Computed values

PBE+D3(BJ) predicts that monoclinic AlIn2GaTeSe3 [No. 8] has a m_e* of 0.12 m₀.

DFT (PBEsol) predicts that a neutral aluminum vacancy (V(Al)) (site 2 of 2) in D022 TiAl3 (in the aluminum-rich limit, using a cell of 36 atoms) has an E_form of 2.71 eV.

MACE-MPA-0 (machine-learned potential) gives a neutral nitrogen interstitial defect (N(i)) in bcc Mo (32-atom supercell, referenced to the pure elements) an E_form of 0.66 eV.

DFT (PBE) gives the (100) surface of Co2ZrSi2 [I4/mmm] (7.4 Å film) a work function Φ of 4.54 eV.

PBE0@PBE gives the (010) facet of orthorhombic GaAl2P3 [No. 44] (film thickness 17.5 Å) a calculated lowest direct band-gap energy E_dir of 3.093 eV.

r2SCAN+rVV10 predicts that hexagonal MoPtTe4 [No. 187] has a mean density of states in a window of roughly ±0.4 eV centred on E_F of 0.448 states/eV per atom.

DFT (PBE) predicts that the (110) facet of CsCl-type RuTi (film thickness 6.5 Å) has a mean distance to the closest neighbouring atom of 2.618 Å, a film thickness measured between the outermost atomic centers of 4.333 Å and a minimum interatomic distance of 2.577 Å.

DFT (PBE) predicts that the (100) facet of monoclinic Pd2HgCoO4 [No. 12] (film thickness 5.9 Å) has a mean density of states in a window of roughly ±0.2 eV centred on E_F of 0.452 states/eV per atom.